crystal & symmetry & case & method & electron affinity (EA) [eV] \\
\hline
diamond cubic elemental silicon(111) surface & Fd$\bar{3}$m, #227 & slab thickness 15.8 Å, H-passivated & GGA-PBE & 3.83 \\
rhombohedral manganese titanium iodide (MnTiI$_6$) & R3, #146 & freestanding sheet, 2-layer-thick film & rev-vdW-DF2 & 5.35 \\